Calculated properties

Compound & System & Theory & Remark & Result \\
\hline
pyridine adsorbed on Mo(110), with half a layer of O in threefold hollows (2×1) & coverage 0.89 per nm², intact & rev-vdW-DF2 & not checked against measurements & adsorption energy (negative if bound) -1.15 eV \\
adsorbed NH$_3$ on Ge(111):Cl with every surface Ge site bearing one Cl & coverage 0.80 per nm², intact & HSE06-D3//r²SCAN+rVV10 & not checked against measurements & adsorption energy (negative if bound) -0.13 eV \\
NH on an amorphous SiO$_2$ film surface with [OH] = 4.1 nm⁻² & coverage 0.69 per nm², intact & rev-vdW-DF2//r²SCAN+rVV10 & the same calculation in r2SCAN+rVV10 missed its lab check; one small patch, and a learned potential made the glass; the surface is metastable, as it has a lower form; at best metastable, as a reacted form is lower in r2SCAN+rVV10 & adsorption energy (negative if bound) -0.35 eV \\
ZrCl$_4$ on the chlorinated monoclinic HfO$_2$($\bar{1}$11) slab, terminal Cl at 2.3 nm⁻² and bridging Cl at 6.9 nm⁻² & coverage 0.76 per nm², intact & rev-vdW-DF2//r²SCAN+rVV10 & not checked against measurements & adsorption energy (negative if bound) -0.47 eV \\
Zr(NEtMe)4 adsorbed on bare anatase TiO2(101) & coverage 0.52 per nm², intact & RPBE-D3//r²SCAN+rVV10 & not checked against measurements; partly dissociated, with a bond stretched by over 18% & adsorption energy (negative if bound) -2.54 eV \\
atomic Cl adsorbed on Si-terminated CoSi2(111) precovered with 8.1 Cl per nm² & 1.12 nm² cell & r²SCAN+rVV10//rev-vdW-DF2 & the same calculation in rev-vdW-DF2 missed its lab check on clean surfaces; the surface itself rearranges & adsorption energy (negative if bound) -1.68 eV; change in adsorption energy from the clean surface (positive if weaker) 1.68 eV \\
AlMe3 adsorbed on β-Si3N4(0001) with 6.0 OH and 6.0 NH per nm² & coverage 0.67 per nm², intact & CCSD(T)-corrected RPA+rSE//r²SCAN+rVV10 & not checked against measurements; counts from the monomer, though the vapour can be largely dimers; the surface is metastable, as it has a lower form & adsorption energy (negative if bound) -1.03 eV \\
CH$_3$CHO on Ru(10$\bar{1}$5) & - & rev-vdW-DF2 & this method missed its lab check & adsorption energy (negative if bound) -1.77 eV; formation energy (against CH4(g), H2O(g) and H2(g)) 0.78 eV \\
HF adsorbed on Si(100)-(2×1), with one OH and one H on each dimer, and every OH on the same side of the row & coverage 0.85 per nm², intact & HSE06-D3//r²SCAN+rVV10 & not checked against measurements & adsorption energy (negative if bound) -0.69 eV \\
C$_2$H$_6$ adsorbed on the clean α-Al$_2$O$_3$(0001) surface & coverage 0.73 per nm², intact & rev-vdW-DF2//r²SCAN+rVV10 & - & adsorption energy (negative if bound) -0.42 eV \\
SiCl$_4$ adsorbed on silicon-terminated C54-TiSi$_2$(111) after deposition of 8.8 at./nm² of silicon & 1.36 nm² cell & optB88-vdW//rev-vdW-DF2 & the same calculation in rev-vdW-DF2 missed its lab check on clean surfaces & adsorption energy (negative if bound) -0.50 eV; change in adsorption energy from the clean surface (positive if weaker) -0.01 eV \\
Al(CH$_3$)$_3$ on the Al-precovered (16.4 atoms nm⁻²), Al/Sc-terminated Al$_3$Sc(111) surface & 1.16 nm² cell & optB88-vdW//rev-vdW-DF2 & the same calculation in rev-vdW-DF2 missed its lab check on clean surfaces; the surface itself rearranges; an adsorbed state may be short-lived & adsorption energy (negative if bound) -1.23 eV; change in adsorption energy from the clean surface (positive if weaker) -0.13 eV \\